DFT results

crystal, symmetry, case, functional, theoretical gap between filled and empty levels [eV]
AuGaTe2, I-42d, "neutral gold vacancy, 32-atom supercell", AM05, 0.000